Relaxed structures from a DFT study of Se on As's site next to a vacancy of Ga in GaAs (F-43m)

They can include metastable forms, forms that only their symmetry keeps from distorting, and reference structures, such as a clean host or a free molecule. Many lattices were held, and may come from another functional. Learned potentials proposed many of the starting structures, and made any amorphous part.

A supercell with the defect (107 As, 107 Ga and 1 Se atoms, charge -2), relaxed in r2SCAN:
215
Lattice="0 0 -17.0037 17.0042 0 0 0 -17.0043 0" pbc="T T T"
Ga 0.007 -16.995 -16.995
Ga 2.84 -2.823 -16.998
As 1.424 -15.583 -15.582
As 7.088 -15.586 -15.586
As 12.756 -15.594 -15.594
As 9.92 -12.755 -15.588
As 15.586 -12.757 -15.592
As 4.251 -12.75 -15.586
As 1.416 -9.912 -15.592
As 7.083 -9.917 -15.589
As 12.753 -9.92 -15.588
As 4.242 -7.08 -15.595
As 9.917 -7.085 -15.588
As 15.591 -7.077 -15.596
As 1.385 -4.252 -15.628
As 7.08 -4.251 -15.593
As 12.757 -4.247 -15.593
As 4.255 -1.41 -15.583
As 9.924 -1.417 -15.591
As 15.583 -1.445 -15.625
Ga 5.667 -14.171 -14.17
Ga 11.343 -14.176 -14.175
Ga 17.001 -14.169 -14.168
Ga 2.828 -11.33 -14.174
Ga 8.502 -11.335 -14.173
Ga 14.171 -11.337 -14.173
Ga 5.661 -8.495 -14.177
Ga 11.337 -8.501 -14.171
Ga 16.995 -8.493 -14.18
Ga 8.5 -5.667 -14.174
Ga 14.167 -5.671 -14.183
Ga 2.816 -5.648 -14.197
Ga 0.002 -2.831 -14.187
Ga 5.669 -2.836 -14.169
Ga 11.343 -2.841 -14.177
Ga 2.833 -0.002 -14.163
Ga 8.507 -0.005 -14.173
Ga 14.189 -0.016 -14.195
As 4.252 -15.586 -12.75
As 9.921 -15.589 -12.754
As 15.587 -15.592 -12.756
As 1.417 -12.752 -12.752
As 7.085 -12.753 -12.753
As 12.754 -12.755 -12.754
As 4.249 -9.917 -12.755
As 9.919 -9.919 -12.753
As 15.588 -9.919 -12.754
As 1.415 -7.078 -12.762
As 7.083 -7.084 -12.755
As 12.753 -7.085 -12.752
As 4.245 -4.251 -12.758
As 9.919 -4.251 -12.754
As 15.587 -4.25 -12.76
As 1.415 -1.419 -12.752
As 7.086 -1.417 -12.752
As 12.759 -1.418 -12.76
Ga 2.829 -14.174 -11.331
Ga 8.503 -14.173 -11.335
Ga 14.171 -14.175 -11.335
Ga 5.665 -11.335 -11.336
Ga 11.339 -11.336 -11.335
Ga 17.001 -11.335 -11.333
Ga 2.83 -8.496 -11.34
Ga 8.502 -8.5 -11.336
Ga 14.173 -8.499 -11.333
Ga 0 -5.663 -11.336
Ga 5.664 -5.667 -11.337
Ga 11.341 -5.666 -11.333
Ga 2.83 -2.838 -11.33
Ga 8.505 -2.836 -11.333
Ga 14.176 -2.834 -11.335
Ga 5.665 -0.005 -11.331
Ga 11.342 -0.004 -11.337
Ga 17.001 -0.005 -11.33
As 1.417 -15.591 -9.914
As 7.084 -15.589 -9.917
As 12.755 -15.59 -9.918
As 4.25 -12.755 -9.918
As 9.92 -12.754 -9.918
As 15.588 -12.755 -9.917
As 1.416 -9.918 -9.918
As 7.085 -9.919 -9.919
As 12.754 -9.919 -9.918
As 4.25 -7.085 -9.921
As 9.92 -7.085 -9.918
As 15.587 -7.082 -9.916
As 1.414 -4.251 -9.914
As 7.084 -4.251 -9.919
As 12.757 -4.251 -9.915
As 4.247 -1.418 -9.914
As 9.922 -1.419 -9.916
As 15.588 -1.42 -9.912
Ga 5.663 -14.176 -8.496
Ga 11.339 -14.173 -8.499
Ga 16.997 -14.182 -8.492
Ga 2.831 -11.339 -8.497
Ga 8.503 -11.336 -8.499
Ga 14.173 -11.335 -8.497
Ga 0.006 -8.492 -8.492
Ga 5.667 -8.501 -8.501
Ga 11.342 -8.497 -8.496
Ga 2.834 -5.671 -8.491
Ga 8.505 -5.666 -8.497
Ga 14.19 -5.65 -8.478
Ga 5.661 -2.841 -8.495
Ga 11.35 -2.829 -8.488
Ga 17.002 -2.839 -8.471
Ga 2.812 -0.023 -8.479
Ga 8.501 -0.004 -8.496
Ga 14.169 -0.003 -8.488
As 4.244 -15.594 -7.082
As 9.92 -15.59 -7.083
As 15.595 -15.599 -7.075
As 1.416 -12.76 -7.079
As 7.084 -12.755 -7.084
As 12.755 -12.754 -7.083
As 4.25 -9.92 -7.085
As 9.92 -9.919 -7.084
As 15.587 -9.915 -7.081
As 1.409 -7.074 -7.075
As 7.086 -7.085 -7.085
As 12.757 -7.081 -7.081
As 9.923 -4.251 -7.081
As 4.245 -4.247 -7.081
As 15.592 -4.248 -7.052
As 1.41 -1.426 -7.054
As 7.078 -1.418 -7.079
As 12.77 -1.429 -7.068
Ga 2.818 -14.195 -5.65
Ga 8.503 -14.175 -5.667
Ga 14.169 -14.186 -5.669
Ga 0 -11.335 -5.663
Ga 5.665 -11.337 -5.667
Ga 11.341 -11.335 -5.665
Ga 2.833 -8.491 -5.671
Ga 8.505 -8.499 -5.665
Ga 5.655 -5.671 -5.671
Ga 8.504 -2.834 -5.662
Ga 11.351 -0.003 -5.669
Ga 14.19 -8.478 -5.649
Ga 0.08 -5.594 -5.594
Ga 11.36 -5.65 -5.649
Ga 2.745 -2.938 -5.611
Ga 14.251 -2.761 -5.588
Ga 16.903 -0.099 -5.602
Ga 5.643 -0.016 -5.65
As 1.388 -15.624 -4.255
As 7.082 -15.592 -4.252
As 4.246 -12.757 -4.252
As 15.588 -12.759 -4.25
As 1.414 -9.912 -4.251
As 7.084 -9.919 -4.251
As 12.757 -9.915 -4.251
As 9.922 -7.082 -4.251
As 7.078 -4.25 -4.251
As 4.213 -1.445 -4.254
As 12.764 -15.599 -4.243
As 9.921 -12.755 -4.25
As 4.241 -7.077 -4.247
As 15.59 -7.049 -4.248
As 12.786 -4.249 -4.247
As 9.926 -1.42 -4.25
As 1.251 -4.087 -4.101
As 15.754 -1.592 -4.085
Ga 2.738 -5.603 -2.943
Ga 14.236 -0.099 -2.935
Ga 2.842 -16.995 -2.826
Ga 0.003 -14.187 -2.831
Ga 5.67 -14.169 -2.837
Ga 11.346 -14.182 -2.841
Ga 2.83 -11.33 -2.838
Ga 8.504 -11.335 -2.837
Ga 14.175 -11.335 -2.834
Ga 5.658 -8.493 -2.843
Ga 11.346 -8.492 -2.828
Ga 16.999 -8.471 -2.839
Ga 8.502 -5.663 -2.834
Ga 14.244 -5.594 -2.754
Ga 5.651 -2.831 -2.831
Ga 11.367 -2.839 -2.837
Ga 8.508 -0.005 -2.837
As 15.736 -4.088 -1.583
As 4.256 -15.583 -1.41
As 9.924 -15.591 -1.417
As 15.583 -15.624 -1.446
As 1.414 -12.751 -1.42
As 7.086 -12.752 -1.417
As 12.759 -12.76 -1.418
As 4.245 -9.912 -1.418
As 9.92 -9.918 -1.418
As 15.587 -9.912 -1.42
As 7.076 -7.078 -1.419
As 12.763 -7.074 -1.425
As 1.404 -7.048 -1.43
As 4.21 -4.252 -1.449
As 9.925 -4.251 -1.42
Se 1.385 -1.442 -1.449
As 7.086 -1.419 -1.419
As 12.784 -1.426 -1.425
Ga 16.895 -5.603 -0.096
Ga 14.227 -2.939 -0.089
Ga 2.833 -14.163 -0.001
Ga 8.507 -14.174 -0.005
Ga 14.188 -14.195 -0.016
Ga 5.664 -11.33 -0.006
Ga 11.341 -11.339 -0.003
Ga 17 -11.33 -0.004
Ga 2.808 -8.475 -0.026
Ga 8.498 -8.496 -0.004
Ga 14.167 -8.491 -0.001
Ga 11.347 -5.671 -0.001
Ga 5.641 -5.648 -0.018
Ga 8.508 -2.838 -0.004
Ga 5.675 -0.001 -0.001
Ga 11.359 -0.023 -0.023
